{"formula": "SrCaZnBi2", "sg": "Cmc21", "xc": "HSE06+SOC", "intrinsic Seebeck coefficient at room temperature [μV/K]": -13, "intrinsic Seebeck coefficient at 600 K [μV/K]": -20, "intrinsic Seebeck coefficient at 900 K [μV/K]": -23}
{"formula": "BaMn2O4", "sg": "P21/m", "xc": "r²SCAN+U", "frequency of the highest phonon mode [1/cm]": 689, "frequency of the uppermost LO branch as q → 0 [1/cm]": 680, "average phonon frequency [1/cm]": 324, "equivalent Debye temperature for the first phonon frequency moment [K]": 622, "largest gap in the phonon spectrum [1/cm]": 0, "zero-point energy [meV per atom]": 60.3}
{"formula": "In₂GaAs₃", "sg": "No. 119", "xc": "r²SCAN+rVV10", "energy above the convex hull [meV per atom]": 21, "cohesive energy (E_coh) [eV/atom]": 3.28, "density ρ [g/cm³]": 5.54}
{"formula": "TlAgHfCl₆", "sg": "No. 163", "xc": "r²SCAN+rVV10", "remark": "has imaginary modes; without LO-TO splitting", "highest Γ-point phonon frequency [1/cm]": 325}
{"formula": "SrLaPS", "sg": "No. 160", "xc": "r²SCAN and r²SCAN+rVV10", "static dielectric constant κ": 18.8}
{"formula": "TeSe₂", "sg": "No. 12", "xc": "r²SCAN and r²SCAN+rVV10", "remark": "has imaginary modes", "electronic dielectric constant": 12.3, "n": 3.51, "birefringence": 1.765, "sub-bandgap reflectance": 0.309, "αel [Å³ per formula unit]": 18.2, "frequency of the highest polar LO mode [1/cm]": 185}
{"formula": "Ba2YbNbO6", "sg": "Fm-3m", "xc": "DFT-r2SCAN", "energy above the convex hull [meV per atom]": 0.0, "cohesive energy (E_coh) [eV/atom]": 6.26, "density ρ [g/cm³]": 7.13, "heat of formation with spin-orbit effects included [eV/atom]": -3.316}
{"formula": "KNaGeO₃", "sg": "No. 33", "case": "conduction electrons", "xc": "HSE06+SOC", "maximum PF/τ at room temperature [×10¹⁰ W/(m K² s)]": 2.7, "maximum PF/τ at 600 K [×10¹⁰ W/(m K² s)]": 7.6, "maximum PF/τ at 900 K [×10¹⁰ W/(m K² s)]": 14}
{"formula": "AgAu₂F₁₂", "sg": "No. 2", "xc": "r²SCAN+rVV10 and HSE06", "electronic dielectric constant": 3.05, "ionic dielectric constant": 1.10, "n": 1.75, "birefringence": 0.110, "sub-bandgap reflectance": 0.074, "αel [Å³ per formula unit]": 19.7}
{"formula": "ZrCu₂P₂", "sg": "No. 164", "xc": "r²SCAN+SOC", "remark": "The undoped crystal's own electrons and holes change the coefficient by 10 μV/K or more up to 10²¹ per cm³ at 300 K, up to 10²¹ at 600 K and up to 10²¹ at 900 K, and the second set's often at heavier doping and lower temperature too. Those values, of which some even have their sign reversed, hang on the overlap, and on giving electrons and holes the same relaxation time. r2SCAN can close a real gap. HSE06 gives these bands no gap", "carrier concentration n = p in the undoped material at room temperature [cm^-3]": 6.9e+20, "carrier concentration n = p in the undoped material at 600 K [cm^-3]": 7.3e+20, "carrier concentration n = p in the undoped material at 900 K [cm^-3]": 7.9e+20}
{"formula": "NaInW₂O₈ (sodium indium double tungstate)", "sg": "No. 13", "case": "at a temperature of 300 K", "xc": "DFT-r2SCAN", "phonon frequency below which 50% of the heat is carried [1/cm]": 53, "phonon frequency below which 90% of the heat is carried [1/cm]": 224}
{"formula": "hexagonal samarium(III) hydride", "sg": "No. 165", "xc": "DFT-HSE06", "intrinsic Seebeck coefficient at room temperature with DOS scattering [μV/K]": 254, "intrinsic Seebeck coefficient at 600 K with DOS scattering [μV/K]": 146, "intrinsic Seebeck coefficient at 900 K with DOS scattering [μV/K]": 107}